| Crystal | Case | Functional | Remark | ΔG°(25 °C) [kJ/mol] |
|---|---|---|---|---|
| the aqueous conversion of [Ge(HO2)2(OH)4]²⁻ (octahedral, singlet, ligand bound by 2 O, protonated at O ×2) to [GeO(HO2)2(OH)2]²⁻ (trigonal bipyramidal, singlet, ligand bound by 2 O, protonated at O ×2) | balanced by liquid water; ligand, in any protonation state: peroxide | PBE0-D3(BJ)/SMD//B3LYP-D4 with no outer waters | not checked against measurements | 15.7 |